Calculated properties

When a surface Co atom (bonded to 9 Co, and to N and F of the adsorbate; 0.3 Å above the adsorbate-free surface's top heavy atom) beside reacted NF3 (split into N (on Co) and 3 × F (on Co)) on bare Co(0001) slab (adsorbate coverage of 1.19 per nm²) is calculated with RPBE ΔSCF on r²SCAN+rVV10 geometries (remark: its lab check passed, but had no case like this; other products may be lower; about the mean of a spin-split line), the core-level Co 2p3/2 binding-energy shift (relative to the substrate's own line) is -0.18 eV.